Si-Ge bond breaking by H2O in the water-solvated Si(GeH3)(OH)2-GeH3 cluster model of SiGe, +3 explicit H2O, pure H2O, associative
functional: PBE0-D3(BJ)/SMD//B3LYP-D4
remark: this method missed its lab check; the change with temperature is unreliable; ωB97M-V's barriers for Ge and SiGe are far above those from measured etch rates
log₁₀(k_TST/s⁻¹) per bond (pure H₂O, 80 °C): 1.4
log₁₀(k_TST/s⁻¹) per bond (pure H₂O, 160 °C): 2.0

H interstitial in amorphous In-Sn-Zn-O (In:Sn:Zn = 4:1:1)
functional: DD-PBE0
remark: a learned potential made the glass; leaves out levels buried in the valence band
σ(occupied KS H level) over sites, q = -1: 0.15 eV

Ti36Si54N10 in the amorphous state, melt-quenched, static structure
functional: PBEsol + Kubo-Greenwood
remark: the same calculation in r2SCAN missed its lab check on glasses; glasses richer in Si come out far too low; quenched so fast that a real film may be bonded otherwise; a learned potential made the glass
ρ0: 178 μΩ-cm

hexagonal La2O3 (space group P-3m1), Sb on La's site, charge -1, spin 1/2, about Cs symmetry, nucleus: La with 7 O at 2.33 to 2.79 Å, 3.93 Å from the atom with the most spin
functional: PBEsol on HSE06 geometries
remark: this charge is never the stable one
site spin magnetisation (Voronoi-cell integration): 0.005 electrons

amorphous phase of GeS2, reaction Ge-S + HBr → Ge-Br + H-S of one molecule with one Ge-S bond, one bond chosen as representative, 2.22 Å long, coordination 4 S at the attacked Ge and 2 Ge at the leaving S, angle at that S 106°
functional: r²SCAN on r²SCAN+rVV10 geometries
remark: the same calculation in r2SCAN+rVV10 missed its lab check on reaction energies; a learned potential made the glass
energy of reaction from the separated gas molecule and glass, negative when energetically favored: 0.39 eV

a single Co adatom on Ru(0001) with Mo in a quarter of its top layer
functional: RPBE
remark: not checked against measurements; the added element's arrangement is assumed
lowest hopping diffusion barrier: 0.317 eV

low quartz (SiO2), (F_{O}–Hf_{Si}) defect complex, total magnetization (μB): 1 for q = 0, 0 for q = -1, metastable minimum for q = -1
functional: DD-r²SCAN
remark: it has rearranged away from the named sites; one charge is never the lowest (negative U)
(−1/0) thermodynamic transition level above the valence band edge: 6.41 eV
(−1/0) thermodynamic transition level below the conduction band edge: 4.17 eV

pristine GaAs (110) facet, Al atom (bonded to 2 C and Cl, and to As of the surface) of intact adsorbed AlMe2Cl, θ = 0.74 nm⁻²
functional: HSE06 ΔSCF on r²SCAN+rVV10 geometries
remark: its lab check passed, but had no case like this; its calibration, in a metal, may not carry over
Al 2p3/2 BE (vs. E_vac of the adsorbate-free surface, one-point calibration to experiment): 78.07 eV

Ir in place of one Si atom in the top plane of the Si-terminated NbSi2(10-12) surface, Ir relaxes off the site
functional: BEEF-vdW on rescaled rev-vdW-DF2 geometries
remark: the same calculation in rev-vdW-DF2 missed its lab check on pure metals
energy to replace one silicon atom with iridium using the elemental solids as reservoirs: 1.26 eV
energy of the impurity at this site relative to the same kind of site 4.1 Å deep (negative means more stable here): -0.20 eV

ZrSiO4 (space group I41/amd), La on Zr's site next to Y on Zr's site, charge 0, spin 1, about C1 symmetry
functional: r²SCAN on HSE06 geometries
remark: the defect's images may have set the spin's place
net unpaired spin on all lanthanum atoms combined: 0.02 electrons
net unpaired spin on all oxygen atoms combined: 2.05 electrons
net unpaired spin on all silicon atoms combined: -0.03 electrons
net unpaired spin on all yttrium atoms combined: 0.00 electrons
net unpaired spin on all zirconium atoms combined: -0.03 electrons

a single Sb adatom on Nb(110)
functional: r²SCAN+rVV10
remark: not checked against measurements
adatom binding energy relative to the free atom (negative = bound): -4.577 eV

non-crystalline In–Ga–Zn oxide with [In]:[Ga]:[Zn] = 2:1:3, H atom (neighbours Zn at 1.61 Å (which has 3 O), In at 1.85 Å (5 O); nearest O at 2.39 and 2.66 Å) at interstitial H (charge -1; as H on metal; nearest metals Zn at 1.6 Å, In at 1.9 Å, In at 3.1 Å, In at 3.3 Å and Zn at 3.5 Å)
functional: HSE06 on r²SCAN geometries
remark: such values missed their lab check, which had only other elements; a learned potential made the glass; usually not the lowest form at this charge
²H QCC (C_Q): 0.091 MHz
EFG asymmetry parameter η: 0.09

rhombohedral Bi2Te3 (space group R-3m), Si_{Te}, 6c site, 3 Bi and 2 Te neighbors at an average distance of 3.36 Å
functional: DFT-HSE06
remark: a further charge may be stable; this method missed its lab check
q_max (stable charge states): 4 e
lowest value of q among the stable charge states: -2 e

ligand redistribution Al(C2H5)2Cl(g) + Zn(C2H5)2(g) → Al(C2H5)3(g) + Zn(C2H5)Cl(g)
functional: PBE0-D3(BJ)//ωB97X-D3(BJ)
remark: not checked against measurements
ΔH of reaction at 298 K: 11.7 kJ/mol

MgO (space group Fm-3m), Na on Mg's site next to Ti on Mg's site, charge -1, spin 1, about C2v symmetry, nucleus: O with 6 Mg at 2.08 to 2.13 Å, 4.72 Å from the atom with the most spin, mean of 4 alike
functional: r²SCAN on HSE06 geometries
¹⁷O quadrupole coupling constant: 0.23 MHz
site spin magnetisation (Voronoi-cell integration): 0.001 electrons

amorphous SiOCN with 11% H (modelled as Si40O40N18C10H14), reaction Si-C + H2S → Si-SH + H-C of one molecule with one Si-C bond, at one 1.88 Å bond picked as typical, with the attacked Si bonded to 2 O, 1 N and 1 C, and the leaving C to 2 H and 2 Si at angles of 106°, 106° and 129° to the bond
functional: PBE0-D3(BJ) on r²SCAN+rVV10 geometries
remark: the glass is a bond-switching model
computed Eg (Γ point, unreacted cell without the molecule): 6.04 eV
computed Γ-point band gap of the supercell in the pre-reaction complex: 5.73 eV
computed gamma-point energy gap of the simulation cell at the TS geometry: 5.21 eV
computed Eg (supercell, Γ, product state): 5.88 eV

bare (10-10)-oriented β-Si3N4 surface, surface Si atom (bonded to 3 N, and to S of the adsorbate; 0.3 Å above the adsorbate-free surface's top heavy atom) beside intact adsorbed EtSH, θ = 0.76 nm⁻²
functional: PBEsol ΔSCF on r²SCAN+rVV10 geometries
remark: its lab check passed, but had no case like this
Si 2p3/2 BE (vs. E_vac of the adsorbate-free surface, one-point calibration to experiment): 107.90 eV
Si 2p3/2 binding energy shift relative to the substrate peak: 0.63 eV

reaction Si2H6* → 2 SiH3* on Si-terminated tetragonal WSi2(112) precovered with 9.6 CO per nm², supercell area of 1.24 nm²
functional: r²SCAN+rVV10//rev-vdW-DF2
remark: the same calculation in rev-vdW-DF2 missed its lab check on clean surfaces' barriers; the surface itself rearranges; the layer rearranges into a lower form than its reference; an adsorbed state may be short-lived; the layer has a lower arrangement that the search missed; the saddle has no imaginary mode on a rigid slab; counts from the reactant's rearranged layer; the top may be too high, as its layer is in a higher form than the reactant's; the search may have missed a lower arrangement of the layer; may include a further rebuilding of the surface; the layer is metastable; DFT didn't follow the whole path
ETS − EIS, with the adsorbed reactant as initial state: 1.84 eV

reaction Ni(dmap)2* → Ni(dmap)* + dmap* on Ni/Si-terminated NiSi(111) precovered with 5.2 Cl per nm², 1.54 nm² cell, dmap: 1-dimethylamino-2-propoxide
functional: r²SCAN+rVV10//rev-vdW-DF2
remark: the same calculation in rev-vdW-DF2 missed its lab check on clean surfaces' barriers; the layer rearranges into a higher form than its reference, and a lower one may exist; the search may have missed a lower arrangement of the layer; a lower path may have been missed
ETS − EIS, with the adsorbed reactant as initial state: 0.49 eV
energy of the activated complex relative to the reactant in the gas phase: -2.43 eV

Mg solute at the Σ19(331)[1-10] STGB in fcc Al, with 1.15 solute atoms per square nanometre
functional: DFT-r2SCAN
remark: this method missed its lab check
segregation energy at the most stable site, relative to the most stable site in bulk Al (negative = bound): -0.26 eV

non-crystalline In–Ga–Zn oxide with [In]:[Ga]:[Zn] = 1:4:1, 15 O atoms (those within 4 Å of the defect) at an O vacancy holding one H (charge +1; as H on metal; the missing O was bonded to 1 In, 1 Ga and 1 Zn; nearest metals Ga at 1.9 Å, In at 2.1 Å, Zn at 2.2 Å, Ga at 3.5 Å and Zn at 3.6 Å)
functional: DFT-r2SCAN
remark: not checked against measurements; a learned potential made the glass; without the cell's charged background, about 0.2 eV higher per unit of positive charge
average defect-induced change in the initial-state O 1s binding energy of the same atoms: 0.19 eV

gaseous NiH(acac), name: (acetylacetonato)hydridonickel
functional: binary-encounter-Bethe (BEB) theory on G0W0 levels//ωB97X-D3(BJ)
remark: not checked against measurements
k_ion (Maxwellian electrons, kBT = 2 eV): 4.3e-16 m³/s
k_ion (Maxwellian electrons, kBT = 3 eV): 3.3e-15 m³/s
k_ion (Maxwellian electrons, kBT = 5 eV): 2.2e-14 m³/s
k_ion (Maxwellian electrons, kBT = 10 eV): 1.2e-13 m³/s

reaction Mo((CH3)3CN)2(N(CH3)2)2* → Mo((CH3)3CN)2(CH3NCH2)(N(CH3)2)* + H* on Mo(321) precovered with 3.0 N(CH3)2 per nm², supercell area of 1.67 nm²
functional: RPBE//rev-vdW-DF2
remark: the program warned about an electronic state; an adsorbed state may be short-lived; further bonds break past the saddle; the reactant is unbound in this method, so this means little
ETS − EIS, with the adsorbed reactant as initial state: 7.12 eV

amorphous ternary oxide containing indium and gallium in a mole ratio of 2 to 1, Ga atom (bonded to 4 O at 1.80 to 1.92 Å), quenched structure 7, no defects
functional: DFT-r2SCAN
remark: such values missed their lab check; a learned potential made the glass
C_Q(⁷¹Ga): -14.2 MHz
EFG asymmetry parameter η: 0.81